Calculated properties

| compound | space group | functional | result |
|---|---|---|---|
| Ti$_{2}$AlCu | P4/mmm, tetragonal | HSE06 | theoretical E$_{gap}$ 0.0 eV |
| MnFe$_{3}$Au$_{2}$C$_{2}$ | Pm, monoclinic | LDA | magnetic moment 0.9 μB per atom |
| La$_{6}$SbAs$_{2}$Te$_{3}$ | C2/m, monoclinic | r2SCAN | mean separation ⟨d⟩ between arsenic and its 6 closest neighbors 3.167 Å; mean separation ⟨d⟩ between antimony and its 6 closest neighbors 3.274 Å |
| MgSc$_{2}$SiO$_{6}$ | R3, rhombohedral | PBEsol | theoretical E$_{gap}$ 4.6 eV |